La₃AgAl₃ in C2/m, No. 12; r2SCAN meta-GGA; resistivity times mean free path along worst axis: 32.9 ×10⁻¹⁶ Ω m²
ordered SrIn₀.₂Ga₀.₈ in P4/mmm, No. 123; r2SCAN meta-GGA (remark: metallic, and in good metals electrons carry most of the heat); bulk over shear modulus: 1.13; longitudinal sound speed: 3.70 km/s; transverse sound speed: 2.35 km/s; mean sound speed: 2.59 km/s; Debye temperature: 247 K; minimum lattice thermal conductivity: 0.48 W/(m K)
Ca₂NiSi in Amm2, No. 38; r2SCAN meta-GGA; states at the Fermi level per eV per atom of its element (Ca 3d): 0.21; states at the Fermi level per eV per atom of its element (Ni 3d): 0.45; states at the Fermi level per eV per atom of its element (Si 3p): 0.40
BaRh2Ge4S6 in Pbca; r2SCAN meta-GGA; electrons per atom (filled shells, Ba 5p): 6.0; band centre from the valence band top (filled shells, Ba 5p): -12.40 eV; electrons per atom (filled shells, Rh 4d): 8.2; band centre from the valence band top (filled shells, Rh 4d): -2.17 eV; electrons per atom (filled shells, Ge 4s): 1.4; band centre from the valence band top (filled shells, Ge 4s): -8.11 eV
Sr₂Pt₃Ge in R-3m, No. 166; r2SCAN meta-GGA; states at Fermi level with spin-orbit coupling: 0.56 per eV per atom
Ba₈AgZn₂ in C2/m, No. 12; r2SCAN meta-GGA; electrons per atom (filled shells, Ba 5p): 6.0; band centre from the Fermi level (filled shells, Ba 5p): -14.51 eV; electrons per atom (filled shells, Ag 4d): 9.9; band centre from the Fermi level (filled shells, Ag 4d): -4.73 eV; electrons per atom (filled shells, Zn 3d): 10; band centre from the Fermi level (filled shells, Zn 3d): -7.02 eV
Sr2In3Ge in Pmm2; r2SCAN meta-GGA; mean Bader basin volume (Sr): 22.2 Å³; mean Bader basin volume (In): 35.0 Å³; mean Bader basin volume (Ge): 34.3 Å³
CsZnRhF6 in Imma; r2SCAN with spin–orbit coupling; r2SCAN gap with the coupling: 1.65 eV